Mn_2 cluster on monolayer MoTe2, best structure from the search, no reaction with the substrate by r2SCAN+rVV10 (remark: this method missed its lab check; an atom lies within the surface; rests on an intact structure that is metastable against reacting with the surface; its magnetic state differs between methods; the flat form isn't level) → binding energy per atom against free atoms (positive if bound) 1.69 eV
a 5-atom Sb cluster on Ru(0001), with a full layer of H in fcc hollows, lowest form found, unreacted with the surface by r2SCAN+rVV10 (remark: this method missed its lab check; a larger cell may hold a lower, longer shape) → binding energy per atom against free atoms (positive if bound) 3.19 eV, energy to split into adsorbed clusters of 3 and 2 atoms -0.61 eV
a 4-atom Nb cluster on bare α-Al2O3(0001), lowest form found, unreacted with the surface by rev-vdW-DF2 (remark: the same calculation in r2SCAN+rVV10 missed its lab check; the program warned about an electronic state; the flat form isn't level) → binding energy per atom against free atoms (positive if bound) 5.23 eV
cluster of 3 Pt atoms on a single layer of 1T-PtSe2, best structure from the search, no reaction with the substrate by rev-vdW-DF2 (remark: the same calculation in r2SCAN+rVV10 missed its lab check; rests on an intact structure that is metastable against reacting with the surface; the program warned about an electronic state) → binding energy per atom against free atoms (positive if bound) 3.79 eV
cluster of 6 Sn atoms on the bare TaC(100) surface, best structure from the search, no reaction with the substrate by PBEsol (remark: the same calculation in r2SCAN+rVV10 missed its lab check; a larger cell may hold a lower, longer shape; the program warned about an electronic state) → binding energy per atom against free atoms (positive if bound) 3.85 eV
4-atom Bi cluster on the clean buckled-dimer Ge(100)-p(2×2) surface, best structure from the search, no reaction with the substrate by PBEsol (remark: the same calculation in r2SCAN+rVV10 missed its lab check) → binding energy per atom against free atoms (positive if bound) 3.21 eV, energy to split into adsorbed clusters of 2 and 2 atoms -0.22 eV
cluster of 6 Sn atoms on W(110) precovered with 0.5 ML of O at threefold sites in a (2×1) pattern, best structure from the search, no reaction with the substrate by PBEsol (remark: the same calculation in r2SCAN+rVV10 missed its lab check; the program warned about an electronic state; the flat form isn't level) → binding energy per atom against free atoms (positive if bound) 3.69 eV
a 3-atom Sn cluster on monolayer h-BN, lowest form found, unreacted with the surface by PBEsol (remark: the same calculation in r2SCAN+rVV10 missed its lab check; the program warned about an electronic state) → binding energy per atom against free atoms (positive if bound) 2.10 eV